Within r2SCAN meta-GGA, a (110) slab of CaMoO₄ [I4₁/amd] (7.8 Å film) is found to have an electron affinity χ of 3.85 eV.

Pb replacing Al (Pb_Al) in RuFeAl₂ [Fm-3m] (1 in 16) was studied in GGA-PBEsol, where its density of states within about 0.4 eV of the Fermi energy equals 0.997 states/eV per atom, its spin polarization near the Fermi level equals -53.90 % and its maximum local spin moment equals 1.356 μB.